With hybrid DFT (HSE06), we obtain for CaScZn₄ (Pmmm, #47) (under biaxial strain of -1% in the (001) plane) a frequency of the lowest Γ-point optical mode (negative values denote imaginary frequencies) of 89.27 cm⁻¹.
With PET-OMat-S+D3(BJ) (machine-learned potential), we obtain for ordered Sc₀.₇₅In₀.₂₅N (Pmmm, #47) (under biaxial strain of +1.2% in the (010) plane) a frequency of the lowest Γ-point optical mode (negative values denote imaginary frequencies) of 123.6 cm⁻¹.
Experiment gives unstrained TiC (Fm-3m) a resistivity of 70 μΩ cm (ceramic, 293 K). Experiment gives unstrained TiC (cubic (A1), Fm-3m) a resistivity of 68 μΩ cm. With DFT (r2SCAN), we obtain for rock-salt TiC (Fm-3m, #225) (+0.75% uniaxial strain parallel to [001]) a frequency of the lowest Γ-point optical mode (negative values denote imaginary frequencies) of 490.3 cm⁻¹, an ab-plane electron-phonon resistivity at 300 K of 11.91 μΩ-cm, a phonon-induced electrical resistivity in the c direction at 300 K of 12.43 μΩ-cm, a λ of 0.210 and an electron mean free path at 300 K of 22.23 nm.
With DFT-PBEsol, we obtain for ordered Sn₀.₅Ge₀.₅ (P3m1, #156) (under biaxial strain of +0.75% in the (11-20) plane) a frequency of the lowest Γ-point optical mode (negative values denote imaginary frequencies) of 34.13 cm⁻¹.
Calculations on SrAgRhH₆ (F-43m, #216) with DFT (r2SCAN) yield a frequency of the lowest Γ-point optical mode (negative values denote imaginary frequencies) of 46.14 cm⁻¹, an ε∞ (isotropic average) of 4.793, a long-wavelength index of refraction (isotropic average) of 2.189 and an optical birefringence (extraordinary minus ordinary) of 0.000.
With PET-MAD-S 1.6 (machine-learned potential), we obtain for LaZnSi (Pmmm, #47) a frequency of the lowest Γ-point optical mode (negative values denote imaginary frequencies) of 36.68 cm⁻¹.
Calculations on LiSbTe₂ (P4mm, #99) with PET-OMat-S+D3(BJ) (machine-learned potential) yield a frequency of the lowest Γ-point optical mode (negative values denote imaginary frequencies) of 30.05 cm⁻¹.
With PET-OMAD-S (machine-learned potential), we obtain for PtSe (R3m, #160) (under biaxial strain of +3% in the (0001) plane) a frequency of the lowest Γ-point optical mode (negative values denote imaginary frequencies) of 71.83 cm⁻¹.